- tetragonal antiperovskite Li2HOCl, v_Li^{0}, 40-atom simulation cell: rVV10 (remark: doubtful: the result may have an error that comes from the set-up or the analysis) max. atomic spin moment ms 0.097 μ_B
- ZnMoF6 [C2/m], ultrathin sheet, 2-layer: r2SCAN+rVV10 max. atomic spin moment ms 1.257 μ_B